Simulation summary

## Hf2N2S in P6_3/mmc
DFT (r2SCAN) results
volume: 14.1 Å³ per atom

## TaCrSrBaO6 in F-43m, P = 8 GPa
mBJ results
remark: not the ground state
net moment: 0.30 μB per atom